Computed values

* gaseous SnF, name: tin monofluoride: binary-encounter-Bethe (BEB) theory on G0W0 levels//ωB97X-D3(BJ) (remark: not checked against measurements) electron energy E_max at peak ionization cross section 66 eV
* gaseous PCl2(SMe), name: dichloro(methanethiolato)phosphine: binary-encounter-Bethe (BEB) theory on G0W0 levels//ωB97X-D3(BJ) (remark: not checked against measurements) electron energy E_max at peak ionization cross section 66 eV
* gaseous SiHCl2I, name: dichloroiodosilane: binary-encounter-Bethe (BEB) theory on G0W0 levels//ωB97X-D3(BJ) (remark: not checked against measurements) electron energy E_max at peak ionization cross section 62 eV
* gaseous Se(SiMe3), name: (trimethylsilyl)selenium: binary-encounter-Bethe (BEB) theory on G0W0 levels//ωB97X-D3(BJ) (remark: not checked against measurements) electron energy E_max at peak ionization cross section 64 eV